tetragonal RbHfAsSe (P4/nmm, tetragonal) by r²SCAN → magnetic moment per atom 0.0 Bohr magnetons per atom
rhombohedral MgGeS$_2$ (R$\bar{3}$m, rhombohedral) by DD-RSH-CAM with spin-orbit coupling → computed energy by which the lowest direct gap exceeds the band gap with the DD-RSH-CAM functional 0.28 eV
orthorhombic MgRuP (Pnma, orthorhombic) by r²SCAN → magnetic moment per atom 0.0 Bohr magnetons per atom
rhombohedral Ba$_3$Ge$_2$O$_4$ (R$\bar{3}$m, rhombohedral) by r2SCAN+rVV10 → rigidity modulus 35 GPa, Young's modulus 91 GPa
tetragonal K$_2$NaNbF$_6$ (I4/m, tetragonal) by r²SCAN → computed VBM–CBM gap 0.9 eV
orthorhombic ordered CaTe$_{0.5}$Se$_{0.5}$(010) slab (Pmmn, orthorhombic) by r2SCAN+rVV10 → valence band maximum below the vacuum level 4.7 eV
triclinic Mg$_{12}$Sb$_6$ON$_{17}$ (P1, triclinic) by r2SCANh → formation energy per atom -0.6 eV/atom
trigonal Y$_2$Co$_3$Si$_6$ (P$\bar{3}$m1, trigonal), Ga as a dilute alloying solute by r²SCAN → Ga solute misfit volume ΔV 3.0 Å3